Computed values

r2SCAN+D3(BJ) run on monoclinic Pt3Se4Te2 (space group Cm, no. 8), pressurized to 1.5 GPa finished: volume = 21.3 Å³/atom
r2SCAN meta-GGA run on tetragonal zirconium molybdenum silicide (Zr2MoSi2) (space group P4/mbm, no. 127) finished: lattice constant a = 6.714 Å, lattice constant c = 3.799 Å, density = 6.487 g/cm³, mean distance to the nearest neighbour = 2.564 Å